Simulation summary

With r²SCAN+rVV10, we obtain for Al$_2$Hg$_4$Nb$_4$Ti$_2$C$_3$ (space group R$\bar{3}$m, no. 166) a density of 9.48 g/cm³, an energy above competing phases of 11 meV/atom, a cohesive energy of 5.21 eV/atom and a states at Fermi level of 0.38 per eV per atom.
With DFT (r2SCAN), we obtain for CsCl-type NiMn a density of 7.57 g/cm³, an energy above competing phases of -65 meV/atom, a cohesive energy of 4.23 eV/atom and a states at Fermi level of 0.51 per eV per atom.